Calculated properties

| Formula | Space group | Case | Method | Remark | Result |
|---|---|---|---|---|---|
| HfSiO4 | I41/amd | vacancy of Si, net spin 1 μB at charge -1 and 2 μB at charge -2, in a metastable form at charge -2 | HISS | one charge is never the lowest (negative U); a lower electronic state was found; such values missed their lab check | vertical emission energy for radiative capture of an electron by the defect in charge state -1 0.24 eV; vertical optical ionization energy, electron to the conduction band, initial charge state -2 2.57 eV; classical (Franck-Condon) emission energy for radiative hole capture at charge -2 5.64 eV; vertical photoionization energy for hole emission from charge state -1 7.97 eV |
| gaseous TiCp2Me | - | name: bis(cyclopentadienyl)(methyl)titanium | binary-encounter-Bethe (BEB) theory on Hartree-Fock orbitals with an ωB97M-V threshold | not checked against measurements; Hartree-Fock's electronic state may differ from DFT's | maximum total electron-impact ionization cross section 29.0 Å²; electron impact energy at maximum σ_ion 72 eV |
| hydroxylated hexagonal La₂O₃(0001) surface with 10.0 OH/nm² | - | band of the bend of OH bonded to three La (mixed with the bend of OH bonded to two La; the 5th highest in wavenumber of 6 such; 6 modes per cell), cell area 1.2 nm² | r2SCAN+rVV10 | not checked against measurements; one of several forms of this termination | integrated IR absorption intensity per cell, polarised along the surface normal 20 km/mol |
| RuCl₂(CO)₂* dissociation into RuCl₂(CO)* and CO* on O-precovered Ru(0001) (9.8 O/nm²) | - | surface cell area 1.02 nm² | r2SCAN+rVV10//rev-vdW-DF2 | the same calculation in rev-vdW-DF2 missed its lab check on clean surfaces' barriers; the barrier may be too high, as the path starts above the reactants' lowest state | reaction barrier measured from the adsorbed reactant 1.06 eV; ΔΔE_TS (covered − clean, each vs. gas phase) 3.00 eV |
| diamond cubic elemental silicon | - | V_Si, lowest-energy configuration for each charge state | DD-r2SCAN | - | trace of the relaxation volume tensor for q = +2, EF at the VBM -3.7 Å^3; Ω_rel for q = +2 with EF at the conduction-band minimum -9.1 Å^3; linear strain dependence of the formation energy under in-plane biaxial tension on (001), defect charge +2, Fermi level pinned at the valence band edge 29 meV/%; rate of change of formation energy with axial tensile strain, stress applied along [110] only, charge +2, electron chemical potential at the valence band maximum 13 meV/% |
| P42/nmc-phase HfO₂ with 3.12% Sn cation substitution and uncompensated vacancies on 3.12% of the O sites | - | fully relaxed Hf₃₁SnO₆₂ supercell, one special quasi-random structure | r2SCAN+rVV10 | - | Bader charge of Sn (average) 0.43 e; Bader charge of Hf (average) 2.72 e; Bader charge of O (average) -1.37 e |
| Cl_O in a-InGaZnO₄ (cooling rate 3 K/ps) | - | threefold O site in the pristine host, with Ga at 1.84 Å and In at 2.06 and 2.12 Å | HSE06 (relaxed in HSE06) | a learned potential made the glass; not checked against measurements; one site in one model; the ion has left its site, so it's more like an interstitial near a neutral vacancy; includes a lasting rearrangement of the glass | transition level ε(+1/−1) measured down from the CBM -0.65 eV |
| gas-phase dissociation InF3(SMe2)⁻ → InF2(SMe2)⁻ + F | - | - | ωB97M-V//ωB97X-D3(BJ) | not checked against measurements | D(0 K) 3.50 eV |